DFT results

Mg$_{2}$ZnRuO$_{6}$ [R3], at T = 300 K
functional: r²SCAN
intragranular κ$_{lat}$ along the a axis (grain size 100 nm): 2.4 W/(m·K)
b-axis lattice thermal conductivity of a single 100 nm grain: 2.4 W/(m·K)
κ$_{L}$ along c in a single 100 nm grain: 2.2 W/(m·K)

Zn2V3O8 [P1], at 300 K
functional: r²SCAN+U
intragranular κ$_{lat}$ along the a axis (grain size 100 nm): 5.1 W/(m·K)
b-axis lattice thermal conductivity of a single 100 nm grain: 3.8 W/(m·K)
κ$_{L}$ along c in a single 100 nm grain: 5.2 W/(m·K)